When TcBa2LiO6 in Fm-3m is calculated with DD-r²SCANH with spin-orbit coupling, the offset of the lowest direct gap above the band gap computed with DD-r²SCANH is 0.06 eV.